When LaNi3In6 [Pmmn] is calculated with r2SCAN, the stiffness coefficient c44 is 35.2 GPa, the stiffness coefficient c55 is 48.0 GPa and the stiffness coefficient c66 is 60.0 GPa. When monoclinic BaGaTaO₅ [#15] is calculated with r2SCAN (remark: elastically unstable), the stiffness coefficient c11 is 189 GPa, the stiffness coefficient c12 is 74.1 GPa, the stiffness coefficient c13 is 88.4 GPa, the stiffness coefficient c22 is 256 GPa, the stiffness coefficient c23 is 93.6 GPa and the stiffness coefficient c33 is 242 GPa. When rhombohedral Sc₂NiZn₁₆ [#160] is calculated with r2SCAN, the stiffness coefficient c11 is 173 GPa, the stiffness coefficient c12 is 71.5 GPa, the stiffness coefficient c13 is 60.3 GPa, the stiffness coefficient c33 is 185 GPa, the stiffness coefficient c44 is 46.5 GPa and the stiffness coefficient c14 is -4.2 GPa. We ran r2SCAN on monoclinic K₃VO₂(SO₄)₂ [#4] and found that its stiffness coefficient c44 is 11.5 GPa, its stiffness coefficient c55 is 10.4 GPa, its stiffness coefficient c66 is 12.1 GPa, its stiffness coefficient c15 is -3.1 GPa, its stiffness coefficient c25 is 2.5 GPa and its stiffness coefficient c35 is -5.0 GPa. When hexagonal Mg₃Au [#194] is calculated with r2SCAN, the stiffness coefficient c11 is 110 GPa, the stiffness coefficient c12 is 59.0 GPa, the stiffness coefficient c13 is 25.8 GPa, the stiffness coefficient c33 is 139 GPa and the stiffness coefficient c44 is 32.0 GPa. When triclinic C₁₈H₁₆Cl₂N₂O₁₀ [#2] is calculated with r2SCAN+rVV10, the stiffness coefficient c44 is 12.0 GPa, the stiffness coefficient c55 is 6.0 GPa, the stiffness coefficient c66 is 3.7 GPa, the stiffness coefficient c14 is 0.5 GPa, the stiffness coefficient c15 is -1.4 GPa and the stiffness coefficient c16 is 0.0 GPa. When orthorhombic TiCo₅ [#65] is calculated with r2SCAN, the stiffness coefficient c44 is 125 GPa, the stiffness coefficient c55 is 159 GPa and the stiffness coefficient c66 is 134 GPa. When monoclinic SrCd(SeO₃)₂ [#14] is calculated with r2SCAN, the stiffness coefficient c46 is 4.5 GPa.